First-principles data

## orthorhombic HfO2 (Pca2_1), W substitutional on Hf (W_Hf), charge -2, spin 1, about C1 symmetry, nucleus: Hf with 8 O at 2.03 to 2.76 Å, 3.7 Å from the atom with the most spin
HSE results
remark: hardly checked against measurements for such a metal; this charge is never the stable one; the electron may be partly the host's own; the isotropic part lacks core polarization
¹⁷⁷Hf principal hyperfine coupling constant (smallest in magnitude): 7.17 MHz
¹⁷⁷Hf HFC principal value Aii (second largest in magnitude): 7.46 MHz
hafnium-177 hyperfine interaction tensor eigenvalue farthest from zero: 8.05 MHz